First-principles data

At the RPBE//rev-vdW-DF2 level, CH3CH2O adsorbed on Ru(0001) (remark: the same calculation in rev-vdW-DF2 missed its lab check) shows a formation energy taking CH4(g), H2O(g) and H2(g) as reference states of 1.83 eV.
According to optB88-vdW//rev-vdW-DF2, Mo(HBr)NBr adsorbed on Mo/N-terminated β-Mo2N(001) (remark: the same calculation in rev-vdW-DF2 missed its lab check; some starts fell apart, so it may be short-lived) has a ΔE_form (ref. Mo(s), HBr(g), NH3(g), H2(g)) of -1.95 eV.